DFT results

- Hf2S (P-3m1, #164), (10-10) slab, top layer Hf, then Hf: r2SCAN work function φ 3.72 eV
- CoGdC (P42/mmc, #131), (100) slab, top layer Co2C, then Gd2C: r2SCAN work function φ 4.50 eV
- Ga3Fe (P42/mnm, #136), (100) slab, top layer FeGa2, then FeGa2: r2SCAN work function φ 4.44 eV
- Ba2O (P4/nmm, #129), (101) slab, top layer Ba, then O: r2SCAN+rVV10 work function φ 2.28 eV
- Zr3O (R32), (11-26) surface, ending in 3 Zr over O: r2SCAN work function φ 3.78 eV
- LuBa2O4 (I4/mmm, #139), (101) slab, top layer half a plane of O, then Ba: r2SCAN work function φ 3.65 eV
- Bi3Ba7O2 (I4/mmm, #139), (101) slab, top layer BaO, then Ba: r2SCAN+rVV10 work function φ 2.30 eV
- PdMgO3 (R3c, #161), (10-11) slab, top layer O, then Mg, O and Pd: r2SCAN work function φ 5.64 eV
- Y6P5Se (C2/m, #12), (131) slab, top layer Y6P5Se, then Y6P5Se: r2SCAN work function φ 3.35 eV
- Ag6SiO8S (I41/amd, #141), (001) slab, top layer 4 Ag, then 4 O: r2SCAN work function φ 4.28 eV
- L12 PtFe3 (Pm-3m, #221), (100) slab, top layer 2 Fe, then FePt: r2SCAN work function φ 4.44 eV
- IrLaCa2Sr (P4/mmm, #123), (100) slab, top layer SrCa, then CaLaIr: r2SCAN work function φ 2.53 eV
- PtPr (Cmcm, #63), (110) slab, top layer Pr, then Pt: r2SCAN work function φ 2.24 eV
- Nb5Ta (Cmmm, #65), (110) slab, top layer Nb, then Nb, Nb and Ta: r2SCAN work function φ 3.87 eV
- Sb16Te3 (R-3m), (0001) surface, ending in Sb over Sb, Sb, Sb, Sb, Sb, Sb, Sb, Sb, Sb, Sb, Sb and Sb: r2SCAN+rVV10 work function φ 4.27 eV
- Sc4GeSe3 (I4/mmm, #139), (101) slab, top layer ScSe, then ScSe and ScGe: r2SCAN work function φ 2.87 eV
- Al2Ti4CN (P-3m1, #164), (0001) slab, top layer Ti, then C: r2SCAN work function φ 4.73 eV
- Ga2Mn6C (P4/mmm, #123), (001) slab, top layer Mn2C, then MnGa: r2SCAN work function φ 4.37 eV
- PtB (R-3m), (01-12) surface, ending in B over Pt: r2SCAN work function φ 5.21 eV
- In4Pd2Y5 (Pbam, #55), (110) slab, top layer half a plane of In, then In, Y, 2 Y, Y, In, 2 In and Pd: r2SCAN work function φ 3.84 eV
- LaRh (Cmcm), (001) surface, ending in half a plane of LaRh over LaRh: r2SCAN work function φ 3.10 eV
- MoW2Ta (Immm, #71), (101) slab, top layer W, then Ta: r2SCAN work function φ 3.93 eV
- Al12FeMn (Amm2, #38), (100) slab, top layer Al, then MnAl2: r2SCAN work function φ 4.42 eV
- AlNi2ScY (Imm2, #44), (001) slab, top layer Sc, then Ni2Al: r2SCAN work function φ 2.62 eV
- SnGa5SrBa4 (P-6m2, #187), (10-10) slab, top layer Ga, then Ba2Sn: r2SCAN work function φ 2.68 eV
- Ni2MnGa (I4/mmm), (101) surface, ending in Ni over Ga: r2SCAN work function φ 4.30 eV
- Ru2Y7Te2 (Imm2, #44), (010) slab, top layer Y, then Y and Y: r2SCAN work function φ 3.06 eV
- C15 Pt2Sr, (111) slab, top layer half a plane of Pt, then Sr: r2SCAN work function φ 2.67 eV
- Zn3Y2Ge (Fmmm, #69), (111) slab, top layer 2 Zn, then 2 Y: r2SCAN work function φ 3.71 eV
- Zr2ScN3 (P-3m1, #164), (0001) slab, top layer Sc, then N: r2SCAN work function φ 4.41 eV
- Zn2Zr3Y2 (R3m, #160), (10-11) slab, top layer Zr, then Y: r2SCAN work function φ 2.93 eV
- RuSnFeO6 (P42nm, #102), (001) slab, top layer FeO2, then RuO2: r2SCAN work function φ 5.49 eV